Simulation summary

gas-phase dissociation Mo(tBu)Cl5 → Mo(tBu)Cl4 + Cl by ωB97M-V//ωB97X-D3(BJ) (remark: not checked against measurements; the neutral has a lower form) → bond dissociation energy at 0 K 1.18 eV
bare W(110), reaction [CH3S]* + Hf(NMe2)4 → NMe2* + [CH3S]Hf(NMe2)3 (Hf(NMe2)4 = tetrakis(dimethylamido)hafnium) at a full inhibitor layer of methanethiol (bound by MeSH → CH3S* + ½ H2; 8.1 per nm²), less one molecule per cell,, 1.48 nm² cell, gas at 10 Pa by transition-state theory on r2SCAN+rVV10 (remark: not checked against measurements; an inhibitor lifts off the surface, over an unknown barrier; from a constrained structure, not a true saddle; the reference layer relaxed to a lower form; with estimated vibrations) → log10 of the prefactor of the reaction from the adsorbed state in s⁻¹ (250 °C) 8.5, log10 of the rate constant of the reaction from the adsorbed state in s⁻¹ (250 °C) -23.4
a-InGaZnO4 obtained at a quenching rate of 3 K ps⁻¹, In atom (bonded to 5 O; 3.40 Å from the defect) at interstitial H (charge -1; as H on metal; nearest metals Zn at 1.6 Å, Ga at 2.0 Å, Zn at 2.2 Å, Zn at 2.8 Å and Ga at 2.9 Å) by LAK on r2SCAN geometries (remark: such values missed their lab check, which had only other elements; a learned potential made the glass; usually not the lowest form at this charge) → quadrupole coupling C_Q of ¹¹⁵In -268 MHz
TiN(111)/Hf0.5Zr0.5O2 (orthorhombic)/TiN(111) + 5.6 O/nm², C on O's site (1.4 Å outside the electrode's outer plane that the polarization points away from; nearest its centre are C at 0.0 Å, Ti at 2.1 Å and Ti at 2.1 Å) in a stack by PBEsol on r2SCAN geometries (remark: atoms' shifts narrowly missed their lab check; one small model of the interface; the oxide has a head-to-head domain wall) → initial-state O 1s binding-energy shift caused by the defect (mean over 3 atoms 3.0 Å from the defect's centre) -0.10 eV, initial-state N 1s binding-energy shift caused by the defect (mean over 2 atoms 3.0 Å from the defect's centre) -0.04 eV, initial-state N 1s binding-energy shift caused by the defect (one atom 3.1 Å from the defect's centre) -0.01 eV, initial-state O 1s binding-energy shift caused by the defect (mean over 4 atoms 3.1 Å from the defect's centre) -0.08 eV
single gas-phase pair of neutral Sr and Xe atoms, most stable electronic state found by scalar-relativistic r2SCAN → energy of the next electron configuration found above the lowest (0.35 Å apart) 0.72 eV, energy of the next electron configuration found above the lowest (0.4 Å apart) 0.07 eV, energy of the next electron configuration found above the lowest (0.5 Å apart) 0.36 eV, energy of the next electron configuration found above the lowest (0.6 Å apart) 0.35 eV, energy of the next electron configuration found above the lowest (1 Å apart) 0.92 eV, energy of the next electron configuration found above the lowest (1.1 Å apart) 0.13 eV
hydroxylated α-cristobalite SiO2(101) (single silanols, 4.9 OH/nm²), Ru atom (in C5H5Ru; bonded to 5 C, and to 2 O of the surface) of the adsorbed product of the step O-H* + RuCp2 → O-Ru(C5H5)* + CpH, θ = 0.61 nm⁻² by PBEsol ΔSCF on r2SCAN+rVV10 geometries (remark: not checked against measurements; the product may have lower forms; less sure for a transition metal in a compound) → core-level Ru 3d5/2 binding-energy shift (relative to Ru bonded to 10 C in gaseous RuCp2) 0.57 eV
amorphous HfO2 surface with OH at an areal density of 6.7 nm⁻², surface Hf atom (bonded to 6 O, and to S of the adsorbate; 3.3 Å below the adsorbate-free surface's top heavy atom) beside intact adsorbed PhSH, θ = 0.84 nm⁻² by PBEsol ΔSCF on r2SCAN+rVV10 geometries (remark: its lab check passed, but had no case like this; one small patch, and a learned potential made the glass; less sure for a transition metal in a compound) → core-level Hf 4f7/2 binding-energy shift (relative to the substrate's own line) 0.22 eV
bare Mo(110), C atom (in C2H6Si; bonded to 3 H and Si, and to Mo of the surface) of the adsorbed product of the step SiMe3* → SiMe2* + Me* (earlier: SiMe3(NMe2) dissociates at its bond to NMe2), coverage 0.89 per nm² by r2SCAN ΔSCF on r2SCAN+rVV10 geometries (remark: not checked against measurements; the product may have lower forms) → core-level C 1s binding-energy shift (relative to C bonded to 3 H and Si in gaseous SiMe3(NMe2), after adding the adsorbate-free surface's work function) -1.09 eV, initial-state part of the C 1s shift (relative to C bonded to 3 H and Si in gaseous SiMe3(NMe2), after adding the adsorbate-free surface's work function) 1.78 eV, final-state (screening) part of the C 1s shift (relative to C bonded to 3 H and Si in gaseous SiMe3(NMe2), after adding the adsorbate-free surface's work function) -2.87 eV
O interstitial in an amorphous In-Ga mixed oxide (In:Ga = 1:2 by moles of metal), site that at defect charge 0 hosts a peroxo group, with two O–Ga bonds of 1.91 and 1.94 Å from one O and two of 1.99 and 2.03 Å from the other by HSE06 (remark: a learned potential made the glass; not checked against measurements, and a related check on crystals missed; a single hole may be bound too weakly; one site in one model) → effective correlation energy U -0.92 eV
C (Fd-3m), Tc on C's site, in its lowest form at each charge by DD-r2SCAN → relaxation volume (charge 0) 13.2 Å³, slope of the formation energy with tensile biaxial strain in the (001) plane (charge 0, minimum over orientations) -714 meV/%, slope of the formation energy with tensile biaxial strain in the (001) plane (charge 0, maximum over orientations) -639 meV/%, slope of the formation energy with tensile strain under uniaxial stress along [110] (charge 0, minimum over orientations) -353 meV/%, slope of the formation energy with tensile strain under uniaxial stress along [110] (charge 0, maximum over orientations) -316 meV/%
Si3Ge (P-4m2) with C on 2.08% of the Si sites (7.5×10²⁰ cm⁻³), ordered alloy, periodic array of neutral dopants, site beside 4 Si, at the undoped r2SCAN lattice, site symmetry -42m, no spin-orbit coupling by r2SCAN (remark: not checked against measurements; another form is close in energy, and other methods may prefer it) → energy of the conduction valley at 0.33 of the way from Γ to Z relative to the band edge (undoped host) 0.189 eV, change on doping in the energy of the conduction valley at 0.33 of the way from Γ to Z relative to the band edge 0.030 eV
gas-phase ion-pair formation e⁻ + WCl5(NEtMe) → WCl5⁻ + NEtMe⁺ (rearranged) + e⁻ by ωB97M-V//ωB97X-D3(BJ) (remark: not checked against measurements; far from the other functionals) → thermochemical threshold energy at 0 K 3.54 eV
wurtzite AlN with Mg on 16.7% of the cation sites and Ti on 16.7% of the cation sites, (0001) film at +2% biaxial strain, one quasi-random Al32Mg8Ti8N48 cell by r2SCAN+rVV10 (remark: not checked against measurements) → longitudinal sound speed along c at open circuit 8.81 km/s
gaseous GaC2H8N in the saturated vapor over solid Ga3(NMe2)3H6, molecular solid, P21/c, 4 f.u. per primitive cell by r2SCAN+rVV10//rev-vdW-DF2 (remark: the same calculation in rev-vdW-DF2 missed its lab check on differences between like compounds; melting and decomposition are ignored) → mole fraction (at the temperature where the vapor pressure is 1 Torr) 1.5e-06
Ca-doped m-HfO2 (P21/c), 3.12 cat% Ca, with 1.56% compensating O vacancies, in-plane cell vectors of the polar phase's (111) plane scaled by 0% biaxial strain, own orientation of lowest energy, one special quasi-random Hf31CaO63 cell by HSE06 on r2SCAN+rVV10 geometries (remark: not checked against measurements; the monoclinic phase is strongly distorted) → highest filled level relative to the polar Pca21 film's (aligned at the anions) -0.05 eV, lowest empty level relative to the polar Pca21 film's (aligned at the anions) 0.17 eV
Cu at the Σ7 (321)[-111] symmetric tilt grain boundary in fcc Rh, substituting on the most open Rh site, one solute atom per 0.81 nm² by r2SCAN (remark: this method missed its lab check) → segregation energy from a substitutional site in bulk Rh (negative if bound) -0.09 eV
clean Si(001)-(2×1), reaction PH3(g) → PH2* + H* (dissociative adsorption; PH2 goes to the Si atom and H to the Ge atom) at neighbouring atoms of two dimers in one row (bare Si and bare Ge), 2.36 nm² surface cell by RPBE//r2SCAN+rVV10 (remark: not checked against measurements; a state with two lone dangling bonds may have a lower, spin-polarized form) → reaction energy (from the separated reactants to the product) -0.94 eV
free-standing wz-GaN(0001) (bulk space group P6_3mc, thickness of 5 cation layers), uncovered surfaces by r2SCAN+rVV10 (remark: not checked against measurements; it may have no barrier to the lower form; only metastable) → spacing between cation layers 1 and 2 (counted from the polarization's positive face) 2.621 Å, spacing between cation layers 2 and 3 (counted from the polarization's positive face) 2.579 Å, spacing between cation layers 3 and 4 (counted from the polarization's positive face) 2.581 Å, spacing between cation layers 4 and 5 (counted from the polarization's positive face) 2.601 Å
amorphous Sc2O3, reaction Sc-O + H2O → Sc-OH + H-O of one molecule with one Sc-O bond, at one 2.02 Å bond picked for a low transition state, with the attacked Sc bonded to 6 O, and the leaving O to 3 Sc at angles of 98° and 123° to the bond by r2SCAN+rVV10 (remark: barely checked against measurements; a learned potential made the glass; other bonds change too; probably about 0.2 eV too low, to judge by coupled cluster on molecules; the search is unsure in glasses with a metal; the attacked bond doesn't fully break) → transition-state energy (relative to the free gas and the empty glass) -0.14 eV, activation barrier (from the molecule's lowest state beside the bond) 0.05 eV
wurtzite AlN with Yb on 33.3% of the cation sites, stress-free, one quasi-random Al32Yb16N48 cell, lowest unconstrained path found for polarization reversal in 48 formula units by r2SCAN (remark: not checked against measurements) → switching barrier 44.1 meV per formula unit
Ge–H bond breaking by F⁻ attack on GeH(SiH3)2-H in water (cluster model for SiGe), with 3 extra explicit water molecules and 1 M etchant, via a direct route with no adduct, other than the lowest route identified by DLPNO-CCSD(T)/CBS//B3LYP-D4 plus ωB97M-V/SMD solvation (remark: this method missed its lab check; ωB97M-V's barriers for Ge and SiGe are far above those from measured etch rates) → Gibbs energy barrier at 25 °C (largest rise from the reactants or any minimum reached first) 207.6 kJ/mol
Al(N(CH3)2)Cl2 adsorbed at the Al/Ni-terminated (110) face of NiAl by RPBE//rev-vdW-DF2 (remark: the same calculation in rev-vdW-DF2 missed its lab check) → adsorption energy (negative if bound) -0.91 eV, formation energy (against Al(s), CH4(g), NH3(g), HCl(g) and H2(g)) -0.89 eV
clean Si(001)-(2×1) surface, reaction SiH3Cl(g) → SiH2Cl* + H* (dissociative adsorption) at facing atoms of two dimer rows (bare Si and bare Si), 2.36 nm² supercell by transition-state theory on RPBE//r2SCAN+rVV10 (remark: r2SCAN+rVV10 missed its lab check on barriers) → log10 of the rate of crossing the barrier in s⁻¹ (from the gas at 1 Torr, per free site, 400 °C) -1.3, log10 of the rate of crossing the barrier in s⁻¹ (from the gas at 1 Torr, per free site, 600 °C) -0.6, log10 of the rate of crossing the barrier in s⁻¹ (from the gas at 1 Torr, per free site, 800 °C) -0.1, log10 of the rate of crossing the barrier in s⁻¹ (from the gas at 1 Torr, per free site, 1000 °C) 0.3
elementary step CH2NH2* + * → CHNH2* + H* on CoSi2(111) with Si termination by optB88-vdW//rev-vdW-DF2 (remark: not checked against measurements) → reaction energy (each species adsorbed separately) 0.12 eV